According to DFT-r2SCAN, a (001) slab of tetragonal Sc₂O (space group I4₁/amd, tetragonal) (12.0 Å thick layer) has a work function of 3.09 eV.
According to DFT-PBEsol, Ta substituting for Sc in ScPdIn5 (space group P4/mmm) (1 in 4) has an energy of substitution of 2.97 eV.
At the DFT-HSE06 level, a Li_Ti center in rhombohedral Ti₃Ni₄ (space group R3̄, rhombohedral) (1 of 12 replaced) shows a mean density of states in a window of roughly ±0.4 eV centred on E_F of 0.532 states/eV per atom.
According to DFT-PBEsol, a Cd_Mg[0] center in rhombohedral ordered Mg₀.₄Cd₀.₂Zn₀.₄O (space group R3̄m, rhombohedral) (40 atoms per supercell, pure elements as reference) has a defect formation energy of 3.94 eV.
According to DFT (LDA), Ba2Pd6SiP (space group R-3m) has a mean density of states in a window of roughly ±0.4 eV centred on E_F of 0.362 states/eV per atom.
At the DFT-PBEsol level, orthorhombic Mg₂GaSbN₄ (space group Pmn2₁, orthorhombic) shows a calculated widest DOS gap near the Fermi level E_F of 1.337 eV and a calculated ε(lowest unoccupied) − ε(highest occupied) of 1.337 eV.
According to DFT-r2SCAN, the (100) surface of Sn2Ge3C (space group Imm2) (9.7 Å film) (remark: doubtful: the gap is so narrow that the bands may be crossed or inverted) has a calculated E_gap of 0.13 eV.
At the DFT-r2SCAN level, ZrNbCN (space group P3m1) shows a mean density of states in a window of roughly ±0.4 eV centred on E_F of 0.210 states/eV per atom.
At the DFT-HSE06 level, an Al_Ga[0] center (site 3 of 3) in trigonal ordered Ga₀.₅Al₀.₅P₀.₅Sb₀.₅ (space group P3m1, trigonal) (48 atoms per supercell, pure elements as reference) (remark: doubtful: it includes the strain energy of another functional's geometry) shows a defect formation energy of -0.15 eV.
According to r2SCAN+rVV10, rhombohedral TiCr₃Te₈ (space group R3̄m, rhombohedral) has a net magnetic moment μ of 0.64 μ_B/atom.
According to DFT-r2SCAN, a Liᵢ[0] center in cubic Ca₆PtO₈ (space group Fm3̄m, cubic) (supercell size: 30 atoms) has a reflectivity R(λ = 589 nm) of 19.30 %, a real part of the complex refractive index at 589 nm of 2.457, an extinction coefficient at 589 nm of 0.476, a real part of the complex refractive index at 193 nm of 1.599 and an extinction coefficient at 193 nm of 0.792.
According to DFT-r2SCAN, monoclinic InB₄Sb₅ (space group Cm, monoclinic) has a mean density of states in a window of roughly ±0.4 eV centred on E_F of 0.134 states/eV per atom.
According to DFT-PBEsol, a Fe_Si center (site 2 of 3) in HP2-silicon disulfide (space group P2₁/c, monoclinic) (1 of 12 replaced) has a calculated widest DOS gap near the Fermi level E_F of 0.428 eV and a calculated ε(lowest unoccupied) − ε(highest occupied) of 0.359 eV.
According to GAM, a N_O center in orthorhombic Sc₃PdO (space group Cmcm, orthorhombic) (1 of 6 replaced) has a mean density of states in a window of roughly ±0.4 eV centred on E_F of 0.855 states/eV per atom.
At the DFT-PBEsol level, a Ge_Nb center in triclinic Cu₃Nb₂O₈ (space group P1̄, triclinic) (1 of 4 replaced) (remark: not the ground state) shows a near-E_F spin polarization of 4.40 % and a maximum local spin moment of 0.526 μ_B.
At the r2SCAN+D3(BJ) level, a sheet of GaSe2 (space group P-1) (4 layers) shows an effective mass of electrons of 0.29 m₀.